Q: What does r²SCAN give for Ca5Pa3N8 [R-3m]?
A: The magnetic moment is 0.04 μB/atom.

Task: estimate the r²SCAN+rVV10 result for CsEuZnSe3 [Cmcm].
Answer: magnetic moment 0.00 μB/atom

Task: estimate the r²SCAN result for IrY3Sr [P2_1/m].
Answer: magnetic moment 0.01 μB/atom

Q: What does r²SCAN give for Cu3Pt3Ni2 [Immm]?
A: The magnetic moment is 0.00 μB/atom.

Q: What does r²SCAN give for calcite-type ytterbium borate?
A: The magnetic moment is 0.00 μB/atom.

Task: estimate the r²SCAN result for Ni3Ti2Sc [P4/mmm].
Answer: magnetic moment 0.00 μB/atom

Task: estimate the r²SCAN result for Pd15CoFe4 [P4/mmm].
Answer: magnetic moment 1.04 μB/atom

Q: What does r²SCAN+rVV10 give for Pu2CeCs3Se6 [C2/m]?
A: The magnetic moment is 0.92 μB/atom.

Q: What does r²SCAN give for Sc6NiS4 [Cmcm]?
A: The magnetic moment is 0.00 μB/atom.

Task: estimate the r²SCAN+U result for FeAgF4 [Cmcm].
Answer: magnetic moment 0.00 μB/atom

Task: estimate the r²SCAN result for InGdRb2O4 [P-3m1].
Answer: magnetic moment 0.00 μB/atom

Task: estimate the r²SCAN+U result for Ni3MnCr2(PO4)6 [R3].
Answer: magnetic moment 0.03 μB/atom

Q: What does r²SCAN give for Ga2RuMg6 [P-62m]?
A: The magnetic moment is 0.10 μB/atom.

Q: What does r²SCAN+U give for Y2CoMnO6 [P21/c]?
A: The magnetic moment is 0.60 μB/atom.

Task: estimate the r²SCAN result for Y3CeNa4S8 [R-3m].
Answer: magnetic moment 0.06 μB/atom

Task: estimate the r²SCAN+rVV10 result for C13H14MnNO3 [C2].
Answer: magnetic moment 0.00 μB/atom